## LaYTc2O10 (lanthanum yttrium technetium oxide) (No. 115)
r²SCAN results
net magnetization: 0.00 μB/atom

## BaCeP2 (barium cerium phosphide) (No. 227)
r²SCAN+rVV10 results
net magnetization: 0.00 μB/atom

## Y2VO4(PO4) (No. 119)
r²SCAN results
net magnetization: 0.00 μB/atom

## Si6Sb3As (R3m)
HSE06+D3 results
net magnetization: 0.00 μB/atom